Simulation summary

According to r²SCAN+rVV10, Hf0.5Zr0.5O2 (monoclinic, P21/c) with an S anion-site fraction of 1.56% (stress-free, one quasi-random Hf16Zr16O63S cell) has a S effective coordination number of 3.3 and an average bond length of S of 2.469 Å.